Calculated properties

HSE06 + spin-orbit coupling gives electrons in InSbS (Cm) a thermoelectric power (TEP) at 900 K with doping of 1e+18 per cubic centimetre of -548 μV/K, a thermoelectric power (TEP) at 900 K with doping of 1e+19 per cubic centimetre of -355 μV/K, a thermoelectric power (TEP) at 900 K with doping of 1e+20 per cubic centimetre of -192 μV/K and a thermoelectric power (TEP) at 900 K with doping of 1e+21 per cubic centimetre of -92 μV/K.
r²SCAN + spin-orbit coupling predicts that p-type conduction in IO<sub>2</sub>F (P2<sub>1</sub>2<sub>1</sub>2<sub>1</sub>) has a thermoelectric power (TEP) at 900 K with doping of 1e+18 per cubic centimetre of 789 μV/K, a thermoelectric power (TEP) at 900 K with doping of 1e+19 per cubic centimetre of 590 μV/K, a thermoelectric power (TEP) at 900 K with doping of 1e+20 per cubic centimetre of 393 μV/K and a thermoelectric power (TEP) at 900 K with doping of 1e+21 per cubic centimetre of 200 μV/K.
HSE06 + spin-orbit coupling gives electrons in AgP15 (P-1) a thermoelectric power (TEP) at 900 K with doping of 1e+18 per cubic centimetre of -708 μV/K, a thermoelectric power (TEP) at 900 K with doping of 1e+19 per cubic centimetre of -510 μV/K, a thermoelectric power (TEP) at 900 K with doping of 1e+20 per cubic centimetre of -316 μV/K and a thermoelectric power (TEP) at 900 K with doping of 1e+21 per cubic centimetre of -140 μV/K.
HSE06 + spin-orbit coupling gives electrons in Lu2O2(O2) (C2/m) a thermoelectric power (TEP) at 900 K with doping of 1e+18 per cubic centimetre of -831 μV/K, a thermoelectric power (TEP) at 900 K with doping of 1e+19 per cubic centimetre of -632 μV/K, a thermoelectric power (TEP) at 900 K with doping of 1e+20 per cubic centimetre of -434 μV/K and a thermoelectric power (TEP) at 900 K with doping of 1e+21 per cubic centimetre of -236 μV/K.
r²SCAN + spin-orbit coupling predicts that electrons in the conduction band of Li<sub>3</sub>AlMo<sub>2</sub>O<sub>6</sub>(AsO<sub>4</sub>)<sub>2</sub> (P-1) has a thermoelectric power (TEP) at 900 K with doping of 1e+18 per cubic centimetre of -798 μV/K, a thermoelectric power (TEP) at 900 K with doping of 1e+19 per cubic centimetre of -599 μV/K, a thermoelectric power (TEP) at 900 K with doping of 1e+20 per cubic centimetre of -401 μV/K and a thermoelectric power (TEP) at 900 K with doping of 1e+21 per cubic centimetre of -202 μV/K.
r²SCAN + spin-orbit coupling predicts that p-type conduction in BaSi<sub>2</sub>O<sub>5</sub> (Pnma) has a thermoelectric power (TEP) at 900 K with doping of 1e+18 per cubic centimetre of 847 μV/K, a thermoelectric power (TEP) at 900 K with doping of 1e+19 per cubic centimetre of 648 μV/K, a thermoelectric power (TEP) at 900 K with doping of 1e+20 per cubic centimetre of 450 μV/K and a thermoelectric power (TEP) at 900 K with doping of 1e+21 per cubic centimetre of 250 μV/K.
HSE06 + spin-orbit coupling predicts that electrons in BaSbO(BO3) (Pnma) has a thermoelectric power (TEP) at 900 K with doping of 1e+18 per cubic centimetre of -730 μV/K, a thermoelectric power (TEP) at 900 K with doping of 1e+19 per cubic centimetre of -532 μV/K, a thermoelectric power (TEP) at 900 K with doping of 1e+20 per cubic centimetre of -337 μV/K and a thermoelectric power (TEP) at 900 K with doping of 1e+21 per cubic centimetre of -157 μV/K.
r²SCAN + spin-orbit coupling gives electrons in the conduction band of Ba<sub>2</sub>BiO<sub>4</sub> (P1) (remark: The undoped crystal's own electrons and holes change the coefficient by 10 μV/K or more up to 10¹⁸ per cm³ at 300 K, up to 10¹⁹ at 600 K and up to 10²⁰ at 900 K, and the second set's often at heavier doping and lower temperature too. Those values hang on the gap, and on giving electrons and holes the same relaxation time. r2SCAN usually makes a gap too narrow. HSE06 gives these bands a gap of 0.59 eV) a thermoelectric power (TEP) at 900 K with doping of 1e+18 per cubic centimetre of -99 μV/K, a thermoelectric power (TEP) at 900 K with doping of 1e+19 per cubic centimetre of -117 μV/K, a thermoelectric power (TEP) at 900 K with doping of 1e+20 per cubic centimetre of -194 μV/K and a thermoelectric power (TEP) at 900 K with doping of 1e+21 per cubic centimetre of -76 μV/K.
r²SCAN + spin-orbit coupling gives p-type conduction in Bi<sub>2</sub>WO<sub>4</sub>(TeO<sub>3</sub>)<sub>2</sub> (C2/c) a thermoelectric power (TEP) at 900 K with doping of 1e+18 per cubic centimetre of 746 μV/K, a thermoelectric power (TEP) at 900 K with doping of 1e+19 per cubic centimetre of 548 μV/K, a thermoelectric power (TEP) at 900 K with doping of 1e+20 per cubic centimetre of 351 μV/K and a thermoelectric power (TEP) at 900 K with doping of 1e+21 per cubic centimetre of 163 μV/K.
HSE06 + spin-orbit coupling gives electrons in the conduction band of MgCdSe<sub>2</sub> (Cm) a thermoelectric power (TEP) at 900 K with doping of 1e+18 per cubic centimetre of -413 μV/K, a thermoelectric power (TEP) at 900 K with doping of 1e+19 per cubic centimetre of -222 μV/K and a thermoelectric power (TEP) at 900 K with doping of 1e+20 per cubic centimetre of -78 μV/K.
r²SCAN + spin-orbit coupling gives electrons in the conduction band of Ba<sub>6</sub>OSe<sub>3</sub>S<sub>2</sub> (C2/m) a thermoelectric power (TEP) at 900 K with doping of 1e+18 per cubic centimetre of -644 μV/K, a thermoelectric power (TEP) at 900 K with doping of 1e+19 per cubic centimetre of -446 μV/K, a thermoelectric power (TEP) at 900 K with doping of 1e+20 per cubic centimetre of -253 μV/K and a thermoelectric power (TEP) at 900 K with doping of 1e+21 per cubic centimetre of -91 μV/K.
r²SCAN + spin-orbit coupling predicts that p-type conduction in HgCd<sub>2</sub>Te<sub>3</sub> (Cc) (remark: The undoped crystal's own electrons and holes change the coefficient by 10 μV/K or more up to 10¹⁸ per cm³ at 600 K and up to 10¹⁹ at 900 K, and the second set's often at heavier doping and lower temperature too. Those values, of which some even have their sign reversed, hang on the gap, and on giving electrons and holes the same relaxation time. r2SCAN usually makes a gap too narrow. HSE06 gives these bands a gap of 0.72 eV) has a thermoelectric power (TEP) at 900 K with doping of 1e+18 per cubic centimetre of -85 μV/K, a thermoelectric power (TEP) at 900 K with doping of 1e+19 per cubic centimetre of 339 μV/K, a thermoelectric power (TEP) at 900 K with doping of 1e+20 per cubic centimetre of 220 μV/K and a thermoelectric power (TEP) at 900 K with doping of 1e+21 per cubic centimetre of 77 μV/K.